First-principles data

Compound	Case	Theory	Remark	¹⁷O QCC (C_Q) [MHz]
amorphous InGaZnO4 of low density (5.24 g/cm³)	O atom (bonded to 1 In and 3 Zn; 3.34 Å from the defect) at an O vacancy holding one H (charge +1; as H on metal; the missing O was bonded to 2 Ga and 1 Zn; nearest metals Ga at 1.8 Å, Ga at 1.9 Å, Zn at 2.6 Å, Zn at 3.0 Å and Zn at 3.2 Å)	LAK on r2SCAN geometries	such values missed their lab check; a learned potential made the glass	-1.79